Calculated properties

Within HSE06 ΔSCF on r2SCAN+rVV10 geometries, a surface O atom (bonded to 2 Hf, and to C of the adsorbate; level with the adsorbate-free surface's top heavy atom) beside intact adsorbed EtCOOH on bare m-HfO2(-111) surface (coverage 0.76 per nm²) (remark: its lab check passed, but had no case like this; at best metastable, as a reacted form is lower; a bond of the surface opens) is found to have a core-level O 1s binding energy (from the vacuum level of the adsorbate-free surface, calibrated to one measured line) of 536.79 eV and a core-level O 1s binding-energy shift (relative to the substrate's own line) of 1.30 eV.